Simulation summary

Within HISS, V_O + 2 H near the a-HfO₂/a-InGa₃Zn₂O₈ interface (a-InGa₃Zn₂O₈ side of interface 1, d = 0.7 Å) (remark: one site in one model; the glass itself may hold the carrier; the passivant doesn't stay bonded at the defect; includes a wider rearrangement of the stack; the same calculation in HSE06 missed its lab check) is found to have a +4/+2 trap level above the valence band edge of amorphous InGa₃Zn₂O₈ of 3.61 eV.

an O vacancy with added N near the interface of amorphous Al2O3 on amorphous InGa3Zn2O8 (0.7 Å into the amorphous Al2O3 from interface 1) was studied in TASK (remark: one site in one model; the glass itself may hold the carrier; the passivant doesn't stay bonded at the defect; includes a wider rearrangement of the stack; an unsure charge correction; the same calculation in HSE06 missed its lab check), where its +5/+4 trap level above the valence band edge of amorphous InGa₃Zn₂O₈ equals 0.50 eV.